Computed values

Crystal  Space group  Case  Functional  Remark  Result  experiment
monoclinic BaCu6SeTe6  P2, #3  -  r2SCAN  -  cell parameter a 6.948 Å; b 6.968 Å; unit-cell parameter c 7.045 Å  -
trigonal In2AlP3  P3m1, #156  -  r2SCAN  -  cell parameter a 4.073 Å; unit-cell parameter c 19.98 Å  -
tetragonal SrPt4Ga2  P42/mnm, #136  -  r2SCAN  -  cell parameter a 7.870 Å; unit-cell parameter c 4.002 Å; ρ_calc 13.50 g/cm^3; ⟨dNN⟩ 2.625 Å; separation of the closest pair of atoms 2.554 Å  -
orthorhombic ordered In0.25Ga0.5Al0.25P  Pmm2, #25  point defect Cd_In, 1 in every 4 substituted  r2SCAN  -  cell parameter a 3.928 Å; b 3.899 Å; unit-cell parameter c 11.26 Å; average nearest-neighbor distance at the 4-coordinate dopant site 2.533 Å; relative change in volume per atom -0.227 %  -
orthorhombic BiNO4  Aem2, #39  -  rVV10  -  cell parameter a 9.609 Å; b 5.809 Å; unit-cell parameter c 5.856 Å  -
SnAu2F8  -  2D sheet  r2SCAN  -  cell parameter a 4.913 Å; b 7.731 Å; height difference Δz between the highest and lowest atoms 3.136 Å  -
LaW2Si2C  P4/mmm  Al substituting for Si, 1 in 8  r2SCAN  -  cell parameter a 4.231 Å; unit-cell parameter c 5.537 Å; average nearest-neighbor distance at the 5-coordinate dopant site 2.630 Å; relative change in volume per atom 0.920 %  -
cubic Fr2SiCl6  Fm-3m, #225  point defect S_Cl, 1 in every 24 substituted  r2SCAN  -  cell parameter a 10.48 Å; mean dopant–nearest-neighbour distance 2.195 Å; relative change in volume per atom 0.305 %  -
AlN  P42/mnm  -  HSE06  -  cell parameter a 5.281 Å; unit-cell parameter c 3.097 Å; ρ_calc 3.152 g/cm^3; ⟨dNN⟩ 1.862 Å; separation of the closest pair of atoms 1.862 Å  AlN (cph, P63mc): density 3.27 g/cm³ (from lattice parameter)
TiSn3S6Se2  P3m1  -  r²SCAN+D3(BJ)  -  cell parameter a 3.647 Å; unit-cell parameter c 23.90 Å  -
MAX-phase Ti2GaC  -  point defect Pt_Ti, 1 in every 16 substituted  r2SCAN  -  cell parameter a 3.059 Å; unit-cell parameter c 13.33 Å; average nearest-neighbor distance at the 3-coordinate dopant site 2.232 Å; relative change in volume per atom -0.834 %  -
CaCu2P2  P4/nmm  -  r2SCAN  -  cell parameter a 4.018 Å; unit-cell parameter c 9.749 Å; ρ_calc 4.835 g/cm^3; ⟨dNN⟩ 2.483 Å; separation of the closest pair of atoms 2.302 Å  -
Rh3PtAl4  P4/mmm  -  r2SCAN  -  cell parameter a 2.938 Å; unit-cell parameter c 12.54 Å  -
tetragonal V3Ta2NbC6  P4mm, #99  -  r2SCAN  -  cell parameter a 3.066 Å; unit-cell parameter c 13.02 Å  -
orthorhombic TiNb6Ga  Amm2, #38  point defect Si_Ga, 1 in every 4 substituted  r2SCAN  -  cell parameter a 3.387 Å; b 9.060 Å; unit-cell parameter c 9.117 Å; average nearest-neighbor distance at the 14-coordinate dopant site 3.004 Å; relative change in volume per atom -0.351 %  -
Ti2Pd3  C2/m  Ag substituting for Ti, 1 in 12  r2SCAN  -  cell parameter a 4.627 Å; b 14.44 Å; unit-cell parameter c 4.628 Å; average nearest-neighbor distance at the 12-coordinate dopant site 2.915 Å; relative change in volume per atom 0.287 %  -
orthorhombic Sr2Pt3Zn4In  C222, #21  point defect Al_Zn (site 1 of 3), 1 in every 12 substituted  r2SCAN  -  cell parameter a 5.960 Å; b 5.986 Å; unit-cell parameter c 11.37 Å; average nearest-neighbor distance at the 4-coordinate dopant site 2.509 Å; relative change in volume per atom 0.161 %  -
trigonal Sr6Pt2Au  P-31m, #162  -  r2SCAN  -  cell parameter a 7.522 Å; unit-cell parameter c 7.140 Å; ρ_calc 5.281 g/cm^3; ⟨dNN⟩ 3.025 Å; separation of the closest pair of atoms 3.006 Å  -
rhombohedral ordered Sb2Se0.5Te2.5  R3m, #160  -  r²SCAN+D3(BJ)  -  cell parameter a 4.236 Å; unit-cell parameter c 61.18 Å  -
La2NiGaSi2  Imm2  -  r2SCAN  -  cell parameter a 4.189 Å; b 4.268 Å; unit-cell parameter c 14.45 Å; ρ_calc 5.943 g/cm^3; ⟨dNN⟩ 2.615 Å; separation of the closest pair of atoms 2.306 Å  -
orthorhombic InGeI3  Cmcm, #63  point defect Tl_In, 1 in every 6 substituted  r2SCAN  -  cell parameter a 4.392 Å; b 14.87 Å; unit-cell parameter c 11.38 Å; average nearest-neighbor distance at the 8-coordinate dopant site 3.637 Å; relative change in volume per atom 0.265 %  -
monoclinic SrCa5O6  C2/m, #12  -  HSE06  -  cell parameter a 5.967 Å; b 10.34 Å; unit-cell parameter c 5.963 Å; ρ_calc 3.677 g/cm^3; ⟨dNN⟩ 2.385 Å; lattice angle β of the conventional cell 109.5 degrees  -
tetragonal U2RhC2  I4/mmm, #139  -  PBEsol  -  cell parameter a 3.419 Å; unit-cell parameter c 12.32 Å  a = 3.464 Å (filled MoSi2 type)
orthorhombic Ca2Au4Ga3Sn  C222, #21  point defect Zn_Au (site 3 of 3), 1 in every 12 substituted  r2SCAN  -  cell parameter a 6.245 Å; b 6.307 Å; unit-cell parameter c 10.74 Å; average nearest-neighbor distance at the 5-coordinate dopant site 2.628 Å; relative change in volume per atom -0.413 %  -
Hg2CuTi-type Mn2CoGe  -  point defect Mg_Mn (next to 4 Ge and 4 Mn), 1 in every 16 substituted  PBEsol  doubtful  cell parameter a 5.684 Å; average nearest-neighbor distance at the 8-coordinate dopant site 2.539 Å; relative change in volume per atom 1.965 %  -
orthorhombic La2SnO5  Pbam, #55  -  r2SCAN  -  cell parameter a 6.606 Å; b 9.719 Å; unit-cell parameter c 3.394 Å  -
cation-ordered rock-salt Li3NbO4  -  point defect Ge_Nb, 1 in every 4 substituted  r2SCAN  -  cell parameter a 8.333 Å; average nearest-neighbor distance at the 3-coordinate dopant site 1.853 Å; relative change in volume per atom -1.868 %  -
trigonal SnGeSiO6  P312, #149  -  r2SCAN  -  cell parameter a 4.769 Å; unit-cell parameter c 4.401 Å  -
rhombohedral LaCrO3  -  point defect Co_Cr, 1 in every 8 substituted  r2SCAN  -  cell parameter a 5.539 Å; unit-cell parameter c 13.26 Å; average nearest-neighbor distance at the 6-coordinate dopant site 2.000 Å; relative change in volume per atom -0.047 %  -
MnPd14Ga  P4/mmm  Zn substituting for Pd (site 2 of 5), 1 in 28  PBEsol  -  cell parameter a 5.485 Å; unit-cell parameter c 7.656 Å; average nearest-neighbor distance at the 12-coordinate dopant site 2.728 Å; relative change in volume per atom -0.285 %  -
rhombohedral InAl3BAs5  R3m, #160  point defect Ga_In, 1 in every 4 substituted  r2SCAN  -  cell parameter a 3.948 Å; unit-cell parameter c 48.72 Å; average nearest-neighbor distance at the 4-coordinate dopant site 2.415 Å; relative change in volume per atom -1.273 %  -
orthorhombic In5Al2Sb7  Imm2, #44  point defect Sn_Sb (site 3 of 4), 1 in every 14 substituted  r2SCAN  -  cell parameter a 4.562 Å; b 31.99 Å; unit-cell parameter c 6.411 Å; average nearest-neighbor distance at the 4-coordinate dopant site 2.783 Å; relative change in volume per atom 0.015 %  -